In experiments on Fe0.60Ni0.40 (alloy, Fm-3m), the bulk modulus is 129 GPa (paramagnetic-state modulus). We ran r2SCAN meta-GGA on Fe3Ni2 in R-3m, #166 and found that its volume dependence of the magnetic moment, ∂ln m/∂ln V is 0.46 and its B is 187 GPa.